First-principles data

Nb4FeCo (I422, #97) by r2SCAN meta-GGA -> Nb 4d contribution to N(EF) in states per eV per Nb atom 0.77, Fe 3d contribution to N(EF) in states per eV per Fe atom 0.65, Co 3d contribution to N(EF) in states per eV per Co atom 0.63
YTi6Sn4 (R-3m, #166) by r2SCAN meta-GGA -> Y 4d contribution to N(EF) in states per eV per Y atom 0.62, Ti 3d contribution to N(EF) in states per eV per Ti atom 0.90, Sn 5s contribution to N(EF) in states per eV per Sn atom 0.010, Sn 5p contribution to N(EF) in states per eV per Sn atom 0.13
Sr2Pt3ZnGa4 (P-4m2, #115) by r2SCAN meta-GGA -> Sr 4d contribution to N(EF) in states per eV per Sr atom 0.47, Pt 5d contribution to N(EF) in states per eV per Pt atom 0.28, Zn 3d contribution to N(EF) in states per eV per Zn atom 0.014, Ga 4s contribution to N(EF) in states per eV per Ga atom 0.062, Ga 4p contribution to N(EF) in states per eV per Ga atom 0.53
K6VP4 (P6_3mc, #186) by r2SCAN+rVV10 -> V 3d contribution to N(EF) in states per eV per V atom 0.046, P 3p contribution to N(EF) in states per eV per P atom 2.22
Pt9AuGa2 (P4/mmm, #123) by r2SCAN meta-GGA -> Pt 5d contribution to N(EF) in states per eV per Pt atom 1.02, Au 5d contribution to N(EF) in states per eV per Au atom 0.46, Ga 4s contribution to N(EF) in states per eV per Ga atom 0.20, Ga 4p contribution to N(EF) in states per eV per Ga atom 0.13
ZrCuP (I4/mmm) by r2SCAN meta-GGA -> Zr 4d contribution to N(EF) in states per eV per Zr atom 0.64, Cu 3d contribution to N(EF) in states per eV per Cu atom 0.12, P 3p contribution to N(EF) in states per eV per P atom 0.20
Sc2RhSn (P4/mmm, #123) by r2SCAN meta-GGA -> Sc 3d contribution to N(EF) in states per eV per Sc atom 0.60, Rh 4d contribution to N(EF) in states per eV per Rh atom 0.36, Sn 5s contribution to N(EF) in states per eV per Sn atom 0.033, Sn 5p contribution to N(EF) in states per eV per Sn atom 0.21
FeNi2Al3 (P4/mmm) by r2SCAN meta-GGA -> Fe 3d contribution to N(EF) in states per eV per Fe atom 0.80, Ni 3d contribution to N(EF) in states per eV per Ni atom 0.36, Al 3p contribution to N(EF) in states per eV per Al atom 0.17